Simulation summary

F on C's site next to Ge on Si's site in 4H-SiC (space group P63mc) (4H polytype, charge +3, Cs symmetry) was studied in HSE06 at r²SCAN's lattice, where its minimum F-Si bond distance at the defect site equals 1.867 angstrom.
Within HSE06 at r²SCAN's lattice, Zr_Si–F_O in α-quartz SiO2 (space group P3_221, no. 154) (C1 geometry, q = +1) is found to have a F-Si bond distance at the defect site of 1.577 angstrom.
Within PBEsol at r²SCAN's lattice, F_i–V_Si in diamond cubic Si (defect charge -1, Cs point symmetry) (remark: the ground state's spin is unsure) is found to have a d(F–Si) at the defect (64-atom host supercell, 1 k-point) of 1.651 angstrom.
Within HSE06 at r²SCAN's lattice, V_O–F_O in hafnon (HfSiO4) (C1 geometry, q = +1) is found to have a F-Si bond distance at the defect site of 1.786 angstrom.
An F atom (bonded to Si of the surface) of adsorbed atomic F on NiSi(010) (clean surface, Pnma indexing, b = shortest axis) (surface coverage 0.89 nm⁻²) was studied in r²SCAN+rVV10 (remark: the thin slab distorts; the surface is metastable, as it has a lower form), where its F–Si(surf) bond length equals 1.61 angstrom and its vertical position with respect to the top non-H surface atom prior to adsorption equals 1.6 angstrom.
An F atom (bonded to Si; accepting an H bond from O; one of 2 alike) of intact adsorbed SiF4 on amorphous HfO2 with 6.7 OH per nm² (coverage 0.84 per nm²) was studied in r²SCAN+rVV10 (remark: one small patch, and a learned potential made the glass), where its fluorine–silicon bond length equals 1.66 angstrom, its d(H···A) of the H-bond accepted from O equals 1.87 angstrom and its vertical position with respect to the top non-H surface atom prior to adsorption equals 0.1 angstrom.
Within r²SCAN+rVV10, an F atom (bonded to Si; one of 2 alike) of intact adsorbed SiF2 on NH2/NH-terminated β-Si3N4(0001) with 6.0 NH2 nm⁻² and 6.0 NH nm⁻² (surface coverage 0.67 nm⁻²) (remark: at best metastable, as a reacted form is lower) is found to have a fluorine–silicon bond length of 1.64 angstrom and a vertical position with respect to the top non-H surface atom prior to adsorption of 2.5 angstrom.
An F atom (bonded to Si) of intact adsorbed SiF4 on bare W(110) (coverage 0.88 per nm²) was studied in r²SCAN+rVV10 (remark: partly dissociated, with a bond stretched by over 18%; at best metastable, as a reacted form is lower), where its fluorine–silicon bond length equals 1.58 angstrom and its vertical position with respect to the top non-H surface atom prior to adsorption equals 3.7 angstrom.